{"formula": "In2CoSn", "sg": "P63/mmc", "xc": "mTASK", "net magnetic moment [μB/atom]": 0.34}
{"formula": "AgCaSeI", "sg": "R-3m, no. 166", "xc": "PET-OMat-S+D3(BJ) (machine-learned potential)", "bulk modulus [GPa]": 29}